{"formula": "Ga4Al3P7", "sg": "R3m", "case": "R3m order with 29% unlike pairs", "xc": "PET-OMAD-S (machine-learned potential)", "formation energy from the elements [eV per atom]": -0.47}
{"formula": "YAgO2", "sg": "P-6m2", "case": "started as P3m1", "xc": "DFT (PBE)", "formation energy from the elements [eV per atom]": -1.95}
{"formula": "TaSi5C3Ge3", "sg": "Cm", "xc": "r2SCAN meta-GGA", "formation energy from the elements [eV per atom]": 0.20}
{"formula": "Rb2ZrWCl6", "sg": "P-3m1", "xc": "DFT (PBE)", "formation energy from the elements [eV per atom]": -1.34}
{"formula": "β-HgS", "sg": "F-43m", "xc": "r²SCAN+rVV10", "formation energy from the elements [eV per atom]": -0.23, "experimental value": "formation enthalpy = -53.6 kJ/mol (black, cubic)"}
{"formula": "Mn2AlC2", "sg": "Cmmm", "xc": "DFT (PBEsol)", "remark": "doubtful: it includes the strain energy of another functional's geometry", "formation energy from the elements [eV per atom]": 0.38}
{"formula": "ordered Hf0.375Zr0.625N", "sg": "P-6m2", "case": "P-6m2 order with 38% unlike pairs", "xc": "DFT-LDA", "formation energy from the elements [eV per atom]": -2.16}
{"formula": "ordered SrZr0.5Ti0.5O3", "sg": "Pmm2", "xc": "DFT (PBE)", "formation energy from the elements [eV per atom]": -3.18}
{"formula": "TaSe2", "sg": "P6_3/mmc", "xc": "PBE+D3(BJ)", "formation energy from the elements [eV per atom]": -0.82}
{"formula": "PtNiSi2", "sg": "P4mm", "xc": "DFT (PBE)", "formation energy from the elements [eV per atom]": -0.48}
{"formula": "LuYPCl", "sg": "R3m", "xc": "DFT (PBEsol)", "formation energy from the elements [eV per atom]": -1.57}
{"formula": "TaTi2VSi4", "sg": "Pmmm", "xc": "DFT (PBE)", "formation energy from the elements [eV per atom]": -0.40}
{"formula": "TiMo3S8", "sg": "P-6m2", "xc": "PET-OMAD-S (machine-learned potential)", "remark": "doubtful: it includes the strain energy of another functional's geometry", "formation energy from the elements [eV per atom]": -1.03}
{"formula": "Ag3Cu3AlSn", "sg": "Pm", "xc": "r2SCAN meta-GGA", "formation energy from the elements [eV per atom]": 0.03}
{"formula": "TaNbCN", "sg": "Cm", "xc": "DFT (PBEsol)", "formation energy from the elements [eV per atom]": -0.95}
{"formula": "Ni3TlTe3", "sg": "P6_3/m", "xc": "SevenNet-l3i5 (machine-learned potential)", "formation energy from the elements [eV per atom]": -0.25}
{"formula": "Ga2Te3", "sg": "Cc", "xc": "PET-MAD-S 1.6 (machine-learned potential)", "formation energy from the elements [eV per atom]": -0.41, "experimental value": "Ga2Te3 (F-43m): formation enthalpy = -199 kJ/mol, or -0.4125 eV/atom (298 K, calorimetry)"}
{"formula": "ordered HfS1.25Te0.25Se0.5", "sg": "Cm", "xc": "r2SCAN meta-GGA", "formation energy from the elements [eV per atom]": -1.63}
{"formula": "ZrGe2SiTe8", "sg": "C2/m", "xc": "DFT-LDA", "formation energy from the elements [eV per atom]": -0.10}
{"formula": "MnFeB2", "sg": "P21/m", "xc": "LAK", "remark": "doubtful: it includes the strain energy of another functional's geometry", "formation energy from the elements [eV per atom]": -0.16}
{"formula": "Au2PbP2", "sg": "Cmcm", "xc": "DFT (PBEsol)", "formation energy from the elements [eV per atom]": -0.16}
{"formula": "NaCrMoS4", "sg": "P2/m", "xc": "DFT (PBE)", "remark": "doubtful", "formation energy from the elements [eV per atom]": -0.77}
{"formula": "B4N3P", "sg": "P-6m2", "xc": "PET-OMat-S+D3(BJ) (machine-learned potential)", "formation energy from the elements [eV per atom]": -0.29}
{"formula": "HfZrTi2N4", "sg": "Pmmm", "xc": "DFT-LDA", "formation energy from the elements [eV per atom]": -2.35}
{"formula": "VNb2CN2", "sg": "P-3m1", "xc": "MACE-MPA-0 (machine-learned potential)", "formation energy from the elements [eV per atom]": -0.83}
{"formula": "Hf5C4N", "sg": "R-3m", "xc": "r²SCAN+rVV10", "remark": "doubtful: it includes the strain energy of another functional's geometry", "formation energy from the elements [eV per atom]": -1.41}
{"formula": "Ba3ZrHf2O9", "sg": "P4/mmm", "xc": "SevenNet-l3i5 (machine-learned potential)", "formation energy from the elements [eV per atom]": -3.33}
{"formula": "Mg6GaSb", "sg": "Pmm2", "xc": "PET-OMAD-S (machine-learned potential)", "formation energy from the elements [eV per atom]": -0.10}
{"formula": "HfGeSi2O8", "sg": "Pm", "xc": "DFT (PBEsol)", "formation energy from the elements [eV per atom]": -2.59}
{"formula": "AlBSb2", "sg": "Pmma", "xc": "rev-vdW-DF2", "formation energy from the elements [eV per atom]": 0.71}
{"formula": "TiVSiGe", "sg": "Pm", "xc": "r2SCAN meta-GGA", "remark": "doubtful: it includes the strain energy of another functional's geometry", "formation energy from the elements [eV per atom]": -0.34}
{"formula": "BiSbSTe2", "sg": "R3m", "xc": "r²SCAN+rVV10+SOC", "formation energy from the elements [eV per atom]": -0.17}